cesium hexabromouranate(IV) (space group Fm-3m, No. 225) was studied in r2SCAN+U shifted to the HSE06 gap, where its optical absorption edge at 10 μm⁻¹ (direct transitions only) equals 5.15 eV, its α_dir(589 nm) equals 0.00 per μm and its theoretical maximum power conversion efficiency of a 0.5 μm thick solar cell from direct absorption equals 0.9 %. Within r2SCAN+rVV10 shifted to the HSE06 gap, Cs2YInI6 (space group Fm-3m) is found to have an optical absorption edge at 10 μm⁻¹ (direct transitions only) of 3.78 eV, an α_dir(589 nm) of 0.00 per μm and a theoretical maximum power conversion efficiency of a 0.5 μm thick solar cell from direct absorption of 3.7 %. RbVF3 (space group Pm-3m) was studied in r2SCAN+U shifted to the HSE06 gap, where its optical absorption edge at 10 μm⁻¹ (direct transitions only) equals 5.83 eV, its α_dir(589 nm) equals 0.00 per μm and its theoretical maximum power conversion efficiency of a 0.5 μm thick solar cell from direct absorption equals 0.0 %. Fr2LiTlF6 (space group Fm-3m, No. 225) was studied in r2SCAN shifted to the HSE06 gap, where its optical absorption edge at 10 μm⁻¹ (direct transitions only) equals 5.70 eV, its α_dir(589 nm) equals 0.00 per μm and its theoretical maximum power conversion efficiency of a 0.5 μm thick solar cell from direct absorption equals 0.0 %. Within r2SCAN shifted to the HSE06 gap, double perovskite Ba2YSbO6 is found to have an optical absorption edge at 10 μm⁻¹ (direct transitions only) of 6.76 eV, an α_dir(589 nm) of 0.00 per μm and a theoretical maximum power conversion efficiency of a 0.5 μm thick solar cell from direct absorption of 0.0 %. Within r2SCAN+rVV10 shifted to the HSE06 gap, Cs2KGdBr6 (space group Fm-3m, No. 225) is found to have an optical absorption edge at 10 μm⁻¹ (direct transitions only) of 6.61 eV, an α_dir(589 nm) of 0.00 per μm and a theoretical maximum power conversion efficiency of a 0.5 μm thick solar cell from direct absorption of 0.0 %. kuznetsovite (Hg3(AsO4)Cl) was studied in r2SCAN shifted to the HSE06 gap, where its optical absorption edge at 10 μm⁻¹ (direct transitions only) equals 3.55 eV, its α_dir(589 nm) equals 0.00 per μm and its theoretical maximum power conversion efficiency of a 0.5 μm thick solar cell from direct absorption equals 1.3 %. Within r2SCAN+rVV10 shifted to the HSE06 gap, Fr2SeCl6 (space group Fm-3m, No. 225) is found to have an optical absorption edge at 10 μm⁻¹ (direct transitions only) of 3.61 eV, an α_dir(589 nm) of 0.00 per μm and a theoretical maximum power conversion efficiency of a 0.5 μm thick solar cell from direct absorption of 1.0 %. Within r2SCAN shifted to the HSE06 gap, Ba6HfO8 (space group Fm-3m, No. 225) is found to have an optical absorption edge at 10 μm⁻¹ (direct transitions only) of 4.67 eV, an α_dir(589 nm) of 0.00 per μm and a theoretical maximum power conversion efficiency of a 0.5 μm thick solar cell from direct absorption of 0.1 %. Within r2SCAN+rVV10 shifted to the HSE06 gap, Cs2AgGdBr6 (space group Fm-3m, No. 225) is found to have an optical absorption edge at 10 μm⁻¹ (direct transitions only) of 5.79 eV, an α_dir(589 nm) of 0.00 per μm and a theoretical maximum power conversion efficiency of a 0.5 μm thick solar cell from direct absorption of 0.0 %. cubic calcium hexafluorozirconate was studied in r2SCAN shifted to the HSE06 gap, where its optical absorption edge at 10 μm⁻¹ (direct transitions only) equals 9.72 eV, its α_dir(589 nm) equals 0.00 per μm and its theoretical maximum power conversion efficiency of a 0.5 μm thick solar cell from direct absorption equals 0.0 %. Within r2SCAN shifted to the HSE06 gap, NaBa2AmO6 (space group Fm-3m, No. 225) is found to have an optical absorption edge at 10 μm⁻¹ (direct transitions only) of 4.56 eV, an α_dir(589 nm) of 0.00 per μm and a theoretical maximum power conversion efficiency of a 0.5 μm thick solar cell from direct absorption of 0.0 %.